DFT results

| Crystal | Symmetry | Theory | Remark | Calculated band gap [eV] |
|---|---|---|---|---|
| Ga2AgTb | No. 62 | HSE06 | 4f levels left out | 0.00 |
| AgCu2SbTe4 | I-4 | HSE06 | - | 0.00 |
| Heusler Ni2MnSb | Fm-3m | r2SCAN | - | 0.00 |
| CsAsTeO6 | No. 149 | HSE06 | - | 4.79 |
| Zn2SiSe4 | I-42m | HSE06 | - | 3.12 |
| InAl4Sb5 | I-4 | HSE06 | - | 1.74 |
| LiGaGe-type ZnLiSb | - | HSE06 | - | 1.03 |
| MoSr2O5 | No. 1 | HSE06 | - | 3.50 |
| SnHgCu2Te3Se | No. 8 | r2SCAN | - | 0.00 |
| W3B2 | No. 127 | r2SCAN | - | 0.00 |
| MoNb3O6 | No. 1 | r2SCAN+U | - | 0.00 |
| SnZnAg2Se2S2 | No. 5 | G0W0 with spin-orbit coupling | - | 1.36 |